monoclinic HfO2, complex formed by an oxygen self-interstitial and silicon replacing hafnium, charge 0, at a 4-fold site of O, C1 symmetry, local vibrational mode: the 2nd highest of 2, mainly a stretch of O-Si by r2SCAN (remark: may lie within the host's longitudinal optical band) -> fraction of the mode's kinetic energy on one O atom 1.68 Å from the defect Si atom 0.60, fractional contribution of the defect's silicon atom to the kinetic energy of the mode 0.17
Mn at the Σ3 (111)[1-10] symmetric tilt grain boundary in bcc Mo, substituting for Mo, 1.45 solute atoms per nm² by PBEsol (remark: the functionals differ on the solute's moment) -> Mn solute magnetic moment 0.00 μB
HfCl4/α-cristobalite SiO2(101) with 4.9 F nm⁻², intact molecule, surface coverage 0.61 nm^-2 by r2SCAN+rVV10 -> shortest adsorbate–surface Hf–F distance 2.56 Å, largest change in d(Hf–Cl) from the free to the adsorbed molecule 0.035 Å
reaction Al(N(CH3)2)Cl* → AlCl* + N(CH3)2* on Al-terminated θ-CuAl2(001) by harmonic transition-state theory on rev-vdW-DF2 (remark: this method missed its lab check on barriers; the surface itself rearranges; a lower minimum than the products' lies just after the saddle) -> log10 of the reverse rate constant in s⁻¹ at 300 °C, per site at unit coverages 9.9
Co(CH2CHCH2)(CO) on Co/Si-terminated CoSi(100) by r2SCAN+rVV10//rev-vdW-DF2 (remark: the same calculation in rev-vdW-DF2 missed its lab check; the slab's lower magnetic state isn't used) -> formation energy referenced to solid Co and gas-phase CH4, H2O and H2 3.80 eV
wet chemical oxidation of the Ga-As bond in GaAs (cluster model Ga(OH)2(H2O)-AsH2) by aqueous H2O2, microsolvated by 3 additional H2O, etchant at 1 M, multistep oxidative route, not the lowest identified by ωB97M-V/C-PCM//B3LYP-D4 (remark: this method missed its lab check; probably too high, as this functional overestimates saddles with a long O-O bond; the metal has fewer neighbors than in many solids, so may react far more easily than its film; the metal may hold too few waters; ωB97M-V's barriers on metals are below measured ones) -> free energy of activation ΔG_act (25 °C, max. rise from reactants or any prior minimum) 125.1 kJ mol⁻¹
Si(CH3)3(OSiH3) + HCl reaction yielding SiCl(CH3)3 + SiH3(OH) in water, 1 molar in pure water, molecules treated as undissociated, explicit solvent omitted by LC-ωPBE-D3(BJ)/SMD//B3LYP-D4 (remark: checked against only a few measurements) -> reaction Gibbs energy ΔrG at 25 °C -6.1 kJ mol⁻¹
gas-phase reaction GaMe(OMe)2 → Ga(OMe)2 + Me by a collision-limit estimate on PBE0-D3(BJ) (remark: not checked against measurements) -> log10(k∞,max/s⁻¹) at 200 °C -16.0, log10(k∞,max/s⁻¹) at 300 °C -10.0, log10(k∞,max/s⁻¹) at 400 °C -5.8
sapphire (Al2O3), complex formed by nitrogen replacing oxygen and carbon replacing oxygen, charge +2, spin 1/2, about C1 symmetry, nucleus: O with 1 C at 1.49 Å and 3 Al at 1.87 to 2.09 Å, 1.49 Å from the atom with the most spin by HSE06 -> oxygen-17 hyperfine interaction tensor eigenvalue closest to zero 2.08 MHz, ¹⁷O A-tensor eigenvalue of intermediate magnitude 3.58 MHz, ¹⁷O HFC principal value Aii (greatest in magnitude) -26.9 MHz, A_iso^core(¹⁷O) 6.46 MHz
Si(110)–SiO2 interface model 2, O atom (bonded to 2 Si at 1.61 to 1.62 Å with an angle of 120°; 3.3 Å from the defect's centre; 0.5 Å into the amorphous SiO2 from the interface) at a Si dangling bond (backed by three Si, a centre of the Pb family) (charge -1; 1.8 Å into the Si from the interface) in a stack by HSE06 ΔSCF (remark: atoms' shifts narrowly missed their lab check; one small model of the interface) -> O 1s chemical shift relative to the same atom in the absence of the defect -0.61 eV
initially bare TiN(100), after adsorbing 8.4 Br per nm², 0.71 nm² cell by r2SCAN+rVV10 -> total number of ruptured back bonds in the cell 0.0
SOCl2 adsorbed on hydroxylated m-ZrO2(-111), 4.5 bridging OH nm⁻², coverage 0.75 per nm², reacted: split into SO (on O and Zr), HCl (with H from the surface, on Zr) and Cl (on Zr), 2 S-Cl bonds opened by r2SCAN+rVV10 (remark: not checked against measurements; other products may be lower) -> reactive adsorption energy from the gas (negative if exothermic) -2.93 eV
the aqueous cleavage of the Si-O bond of Si(OSiH3)2(NH2)-OSiH3 (a cluster model of silicon oxynitride) by HF with H3O⁺, 3 further explicit waters, etchant at 1 mol/L, its parts already together, associative path by r2SCAN-D4/SMD//B3LYP-D4 (remark: this method missed its lab check; in ωB97M-V/SMD it lies below a neighboring minimum, so is no barrier from that side) -> G_rel of the 3rd TS (H transfer, T = 25 °C, zero at separated reactants) -22.1 kJ mol⁻¹
gas-phase dissociative electron attachment e⁻ + InH(OiPr) → In(OiPr) + H⁻ by PBE0-D3(BJ)//ωB97X-D3(BJ) (remark: not checked against measurements) -> minimum energy thermochemically required for the reaction at 0 K 0.30 eV
NiAs-type RhBi (space group P63/mmc), r2SCAN structure by LAK (remark: the lattice has imaginary phonons at 295 K in one or more functionals) -> resistivity–mean free path product for transport along a, constant-λ approximation 8.50 ×10⁻¹⁶ Ω m², product of bulk resistivity and electron mean free path for current along c, with constant mean free path 12.5 ×10⁻¹⁶ Ω m², resistivity times electron mean free path (same λ for all states, from the directional mean of the conductivity) 9.52 ×10⁻¹⁶ Ω m²
a-In–Ga–Zn–O with cation ratio In:Ga:Zn = 1:1:2, O atom (bonded to 2 Ga and 1 Zn at 1.80 to 1.96 Å), defect-free quenched configuration #5 by LAK on r2SCAN geometries (remark: such values missed their lab check; a learned potential made the glass) -> C_Q(¹⁷O) 5.53 MHz
aqueous cleavage of the Ga-O bond of Ga(OH)2(H2O)-OZn(OH)(H2O)2 (a cluster model of an oxide of In, Ga, Zn or Sn, such as IGZO or ITO) by acid hydrolysis with H3O⁺, 3 additional explicit water molecules, 1 M etchant, hydrolysis by ωB97M-V/SMD//B3LYP-D4 (remark: this method missed its lab check; includes the metal's uptake of water; the metal may hold too few waters; forms with a further bridge, which can be much lower, were left out) -> relative electronic energy of the pre-reactive complex (separated reactants set to zero) -128.4 kJ mol⁻¹, ΔE_elec(TS, Ga–O cleavage) vs. separated reactants -58.2 kJ mol⁻¹, electronic energy of the exit-channel complex relative to the separated-reactant asymptote -110.5 kJ mol⁻¹
tetragonal NbAl3 (space group I4/mmm, no. 139), F at a vacancy trap on the Al sublattice, most stable of the nonequivalent Al vacancy sites, F with 1 Al and 2 Nb neighbors, including vacancy formation, F and Al chemical potentials set by F2 gas and pure Al by r2SCAN (remark: not checked against measurements) -> dissolution energy neglecting zero-point vibrations 0.22 eV, heat of solution with zero-point correction 0.24 eV
ZnInGaO4 (space group R3m), W on In's site, ordered model, charge +3, no free-carrier scattering, 1e20 defects/cm³, averaged over directions by PBEsol (partly with r2SCAN force constants) + T-matrix and Boltzmann transport (remark: the same calculation in r2SCAN missed its lab check on dopants that give free carriers; the defect's scattering is probably a little low; the change in the bonds probably reaches beyond the atoms calculated; the real, disordered material conducts heat much less well) -> κph at room temperature for a 20 nm phonon-boundary scattering length 4.13 W/(m K), κph at room temperature for a 100 nm phonon-boundary scattering length 6.29 W/(m K), κph at room temperature for a 1000 nm phonon-boundary scattering length 9.93 W/(m K)
(100)-oriented β-ZrF4 surface, top Zr atom (originally bonded to 6 F) carrying 1 OiPr (the surface has 1 F fewer), surface area of 1.54 nm² per cell by r2SCAN+rVV10 -> net Bader charge on the Zr atom 2.80 e, total ligand charge from Bader analysis -0.46 e, displacement of the Zr atom toward the vacuum 0.03 Å, d_min(Zr–surface) 2.05 Å, number of unbroken bonds between the Zr atom and the surface 5
gas-phase dissociative electron attachment e⁻ + SiMe3(dmp) → SiMe3⁻ + dmp, dmp: 3-dimethylaminopropyl by r2SCAN-D4//ωB97X-D3(BJ) (remark: not checked against measurements) -> minimum energy thermochemically required for the reaction at 0 K 2.78 eV
AlN(10-10) (clean surface), Cl atom (bonded to Hf, and to Al of the surface; one of 4 alike) of intact adsorbed HfCl4, θ = 1.08 nm⁻² by HSE06 ΔSCF on r2SCAN+rVV10 geometries (remark: not checked against measurements) -> Cl 2p3/2 core-level shift (CLS) from the line of Cl bound to Hf in gas-phase HfCl4 -1.69 eV
asymmetric 41.0° grain boundary (1 -11 7)/(3 -3 1) (Σ57) in CsCl-type NiAl by r2SCAN -> largest interstitial void radius (void center to nearest nucleus) 2.21 Å
O2/h-BN (freestanding monolayer), intact molecule, surface coverage 0.74 nm^-2 by r2SCAN+rVV10 (remark: not checked against measurements) -> binding energy to the surface (negative if bound) -0.12 eV